compound & theory & remark & adsorption energy at the step foot, relative to the free atom (negative = bound) [eV] \\
\hline
a single Mn adatom at a B step (with a triangular microfacet) of Ru(0001) & r²SCAN+rVV10 & this method missed its lab check on metal adatoms; the program warned about an electronic state; the slab's magnetism may be an artefact & -4.074 \\